Simulation summary

crystal & symmetry & case & functional & remark & result \\
\hline
Hf$_4$Cd$_2$O & C2/m & - & r2SCAN & - & V/N 18.6 Å^3/atom \\
NaFe$_4$As$_2$ & R$\bar{3}$m & - & r2SCAN & the magnetic order is undecided & total magnetic moment per atom 0.00 μ_B/atom \\
ordered Mg$_{0.4}$Cd$_{0.2}$Zn$_{0.4}$Se & Imm2 & temperature: 300, mass of: Cd, mass: 65.4 & Boltzmann equation in r2SCAN+rVV10, with Cd's mass set to 65.4 & - & average lattice thermal conductivity at room temperature (BTE, r2SCAN) with the atomic mass of one element changed 8.27 W/(m K); lattice thermal conductivity along the most conductive direction at room temperature (BTE, r2SCAN, atomic mass of one element changed) 9.83 W/(m K); minimum over directions of the lattice thermal conductivity κ$_l$ at room temperature from r2SCAN Boltzmann transport with mass substitution on one element 6.66 W/(m K); lattice thermal conductivity anisotropy κ$_{max}$/κ$_{min}$ at room temperature with one element's mass changed (BTE, r2SCAN) 1.48; r2SCAN BTE isotope-pure κ$_{ph}$ at room temperature, averaged over directions, with one element assigned a different mass 8.54 W/(m K); average phonon linewidth-to-frequency ratio at room temperature from the r2SCAN Boltzmann transport equation with the mass of one element modified 1.08 % \\
BaAgO$_2$ & P4/mmm & - & r2SCAN & - & smallest principal plasma frequency ħω_p 0.41 eV; E$_p$,mid/E$_p$,max of the three principal plasma energies 1; α$_{sol}$ (flat surface) 55 %; visible light transmittance of a film 10 nm thick 89 %; −Re(ε)/Im(ε) at a wavelength of 633 nm 0.00; reflectance at 633 nm 44 % \\
ZnAlON & Pmc21 & - & r2SCANh & - & V/N 11.0 Å^3/atom \\
PdCrTiO$_6$ & P4$_2$nm & - & r2SCAN & without scattering by spins & lattice thermal conductivity along the a axis at room temperature from the Boltzmann transport equation with r2SCAN 6.05 W/(m K); component of the lattice thermal conductivity tensor along b at room temperature (DFT-r2SCAN, BTE) 6.05 W/(m K); c-axis lattice thermal conductivity at room temperature from the Boltzmann transport equation with r2SCAN 4.83 W/(m K); average LTC at room temperature excluding isotope scattering, from r2SCAN Boltzmann transport calculations 5.68 W/(m K); largest principal value of the r2SCAN BTE lattice thermal conductivity tensor at room temperature 6.05 W/(m K) \\
HgPb$_2$Bi$_2$ & I4/mmm & - & r2SCAN+rVV10 & - & density ρ 9.41 g/cm^3; energy above the convex hull of competing phases 120 meV atom⁻¹; cohesive energy E$_c$ 2.29 eV per atom; Fermi-level density of states 0.34 per eV per atom \\
Pd$_8$In$_2$Po & P4/mmm & (0 0 1) slab & r2SCAN & - & E$_{surf}$ 0.84 J m⁻² \\